DFT (LDA) predicts that polar orthorhombic (Pca21) HfO2 with Y on 6.25% of the cation sites and compensating vacancies on 1.56% of the O sites ((111) film at +2% biaxial strain, one quasi-random Hf30Y2O63 cell, single domain, axis 1 the long one and 3 along the polarization as counted from fluorite) (remark: not checked against measurements) has a piezoelectric constant d33,f of a clamped film (along its normal) of 0.71 pm/V.
rev-vdW-DF2 gives an ordered monolayer of the amine C6H7N (R-NH2 → RNH2*, R = phenyl) on adsorbate-free Co(0001) surface (3.17 molecules per nm², 1 per cell) (remark: this kind of calculation missed its lab check; such changes were mostly too negative) a change in work function on coating of -1.96 eV.
ωB97M-V/SMD//B3LYP-D4 with no outer waters gives aqueous [GaCl4]⁻ (tetrahedral, singlet) a Wiberg bond order from Ga to Cl of 0.79.
a collision-limit estimate on CCSD(T)//PBE0-D3(BJ) with Lindemann falloff predicts that the gas-phase reaction TiCpCl3 → TiCpCl2 + Cl (remark: not checked against measurements) has a log10 of an upper bound on the rate constant in s⁻¹ (300 °C, in 100 Pa of N2) of -15.4.
DFT-HSE06 predicts that S on the O site in monoclinic hafnium(IV) oxide (P2$_1$/c) (in its lowest form at each charge) (remark: not checked against measurements) has a relaxation volume (charge -1, Fermi level at the valence band top) of 7.0 Å³ and a relaxation volume (charge -1, Fermi level at the conduction band bottom) of 6.9 Å³.
rev-vdW-DF2//r2SCAN+rVV10 predicts that the reaction HfCl4 → HfCl3* + Cl* at a full inhibitor layer of butanethiol (bound by BuSH → C4H9* + S* + ½ H2; 2.7 per nm²) on W(110) (clean surface) (1.48 nm² cell) (remark: not checked against measurements; the inhibitors move aside, over an unknown barrier; the top may be a constrained point on the way into the layer) has a transition-state energy (relative to the separated reactants) of -0.31 eV and a shift of the transition-state energy by the inhibitor (inhibited less uninhibited surface, each at its best site) of 2.31 eV.
transition-state theory on r2SCAN+rVV10 predicts that the reaction Mo(cht)(CO)3 → Mo(cht)(CO)2* + CO* (Mo(cht)(CO)3 = tricarbonyl(cycloheptatriene)molybdenum) at a full inhibitor layer of trimethoxy(propyl)silane (bound by Si(nPr)(OMe)3 → SiC5H13O2* + CH2O* + ½ H2; 2.0 per nm²), less one molecule per cell, on bare Mo(110) (1.54 nm² cell, gas at 10 Pa) (remark: not checked against measurements; a spectator ligand has slipped on or left its metal; a structure isn't fully relaxed; an unconfirmed saddle; the inhibitors move aside, over an unknown barrier; with estimated vibrations) has a log10 of the net rate per site in s⁻¹, ignoring competing reactions (150 °C) of 4.2, a log10 of the net rate per site in s⁻¹, ignoring competing reactions (250 °C) of 4.1 and a log10 of the net rate per site in s⁻¹, ignoring competing reactions (350 °C) of 4.1.
HSE06 (partly with r2SCAN force constants) + T-matrix and Boltzmann transport gives Cd on the Si site in 3C-carborundum (F-43m) (charge +1, 3 unpaired electrons, no free-carrier scattering) (remark: the same calculation in r2SCAN missed its lab check on dopants that give free carriers; the defect's scattering is probably a little low; leaves out scattering by the defect's spin or reorientation; may not be converged in the phonon mesh; from a small supercell, whose images affect the defect strongly) a lattice thermal conductivity at 300 K (1e17 defects/cm³) of 536 W/(m K), a lattice thermal conductivity at 300 K (1e18 defects/cm³) of 507 W/(m K), a lattice thermal conductivity at 300 K (1e19 defects/cm³) of 404 W/(m K) and a lattice thermal conductivity at 300 K (1e20 defects/cm³) of 197 W/(m K).